DFT results

Formula  Space group  Case  experiment  Theory  Remark  Ionization potential [eV]
InNbO4  P2/c  (001) surface, 10.3 Å film  -  LAK  -  7.1
ordered In0.5Ga0.25Al0.25Sb(11-20) surface  P3m1  11.2 Å film  -  PBEsol  -  4.8
SSeSi  P3m1  two-dimensional (2D) nanosheet, 1 layer  -  HSE06  doubtful  6.4
orthorhombic Ag2O4S(010) surface  -  8.5 Å film  -  r²SCAN  -  6.4
rock-salt SnTe(001) surface  Fm-3m  15.7 Å film  -  LDA  -  4.3
Na2ClBr  R-3m  (11-20) surface, 10.4 Å film  -  MS2  -  6.3
AsBi4ClTe4  C2/m  two-dimensional (2D) nanosheet, 2 layers  -  PBE+D3  -  4.7
SnO (tin oxide)  Pbcm  two-dimensional (2D) nanosheet, 1 layer  SnO (P4/nmm): ionisation energy 4.65 eV (film, p-type, measured in air, photoelectron spectroscopy in air)  vdW-DF-cx  -  4.9
LaLuO3 (lanthanum lutetium oxide)  P3m1  (11-20) facet, 3.8 Å film  -  PBE  -  4.6
MgZn3O4  P3m1  (11-20) surface, 8.1 Å film  -  PBEsol  -  5.9
cubic double perovskite Ba2CaO6Os(110) surface  -  6.0 Å film  -  PBE  -  3.2
MgAgAs-type GePtTi(110) surface  -  8.3 Å film  -  LDA  -  4.5